{"formula": "clean surface of InGaZnO4 in the amorphous phase", "case": "surface In atom (bonded to 3 O, and to C of the adsorbate; 0.5 Å below the adsorbate-free surface's top heavy atom) beside reacted MgCp2 (split into C5H5Mg (on O and Zn) and C5H5 (on In)), adsorbed at a surface density of 0.86 × 10¹⁴ per cm²", "xc": "r2SCAN+rVV10", "remark": "one small patch, and a learned potential made the glass; other products may be lower", "shortest In–O bond length [Å]": 1.97, "d_max(In–O) [Å]": 2.21, "interatomic distance of the In-C bond (substrate to adsorbate) [Å]": 2.21}
{"formula": "quartz (silica)", "sg": "P3221, #154", "case": "substitutional arsenic on the silicon site paired with substitutional boron on the silicon site, charge +1, spin 1/2, about C1 symmetry, nucleus: As with 4 O at 1.66 to 1.68 Å, part of the defect, 3.92 Å from the atom with the most spin", "xc": "PBEsol on HSE06 geometries", "remark": "HSE06, which gave the structure, may spread the hole too far", "⁷⁵As nuclear quadrupole coupling constant [MHz]": -33.4, "net spin within the atom's Voronoi cell [electrons]": -0.001}